Computed values

| Formula | Method | Remark | ΔE of reaction with adsorbates at infinite separation [eV] |
|---|---|---|---|
| the reaction SiHCl2* → SiCl2* + H* on Co/Si-terminated CoSi(100) | rev-vdW-DF2 | not checked against measurements | 0.27 |